Computed values

r2SCAN+rVV10 predicts that Li2Tl2SnTe4 (space group Fmm2) has a magnetic moment of 0.0 μB/atom. r2SCAN+rVV10 predicts that Bi4SnTe7 (space group P3m1) has a magnetic moment of 0.0 μB/atom. r2SCAN predicts that NaAlSiO4 (space group I-4) has a magnetic moment of 0.0 μB/atom. r2SCAN+U predicts that cobalt antimonate (CoSb2O6) (space group P-31m) has a magnetic moment of 0.0 μB/atom.